First-principles data

With HSE06+SOC, we obtain for GaAs/ZnSe0.75Te0.25 on GaAs(110) (remark: this method failed a lab check: barrier for electrons) an electron barrier from GaAs into ZnSe₀.₇₅Te₀.₂₅ of 0.168 eV.

With r2SCAN+rVV10 with HSE06 band edges, we obtain for Bi₂Se₃ monolayer/TiS₂ (remark: this method failed a lab check: a barrier's change between two contacts, against spectra) a Schottky barrier Φp of 0.547 eV.

Calculations on Im-3m Mo(111) on Pnma Sb2S3(100) with r2SCAN+rVV10 yield a shortest interatomic distance across the interface of 2.32 angstrom and an interface dipole potential step ΔV of -1.05 eV.

With r2SCAN+rVV10, we obtain for the rhombohedral AlF₃(011̄2)/tetragonal SrO₂(001) interface a W_sep of 0.357 J m⁻², a shortest interatomic distance across the interface of 2.52 angstrom and an interface dipole potential step ΔV of -0.0770 eV.

Calculations on the L12 ScRh₃(100)/tetragonal CuBSe₂(101) interface with r2SCAN+rVV10 (remark: this method failed a lab check: work of separation) yield a W_sep of 2.60 J m⁻².

With r2SCAN+rVV10, we obtain for the WC-type MoP(0001)/cubic RuS₂(100) interface (remark: this method failed a lab check: work of separation) a W_sep of 3.30 J m⁻².

Calculations on the hexagonal Li₃As(0001)/hexagonal Si₃N₄(101̄0) interface with r2SCAN+rVV10 yield a W_sep of 2.21 J m⁻², a shortest interatomic distance across the interface of 1.86 angstrom and an interface dipole potential step ΔV of -2.60 eV.

Calculations on the tetragonal SnO(001)/orthorhombic NaAlF₄(010) interface with r2SCAN+rVV10 yield a W_sep of 0.183 J m⁻², a shortest interatomic distance across the interface of 3.44 angstrom and an interface dipole potential step ΔV of 0.0704 eV.